formula	system	theory	remark	shortest O–Hf bond length [Å]	longest O–Hf bond [Å]	surface–adsorbate O–Hf bond length [Å]
hydroxyl-covered monoclinic HfO2(-111) with OH densities of 2.3 nm⁻² (terminal) and 2.3 nm⁻² (bridging)	surface O atom (bonded to 3 Hf, and to Hf of the adsorbate; 1.2 Å below the adsorbate-free surface's top heavy atom) beside the adsorbed product of the step O-Hf(NEtMe)3* + O3 → O-Hf(NEtMe)2(NMeCHMe-OOOH)* (earlier: Hf(NEtMe)4 binds at O-H and loses NEtMe as HNEtMe), adsorbed at an areal density of 0.76/nm²	r²SCAN+rVV10	the product may have lower forms	2.19	2.31	2.17